1. WMo2Se2Te4 (P-6m2), neutral hydrogen at an interstitial site, relative to the pure elements, supercell of 36 atoms: MACE-MPA-0 (machine-learned potential) (remark: doubtful: it includes the strain energy of another functional's geometry) formation energy 0.3 eV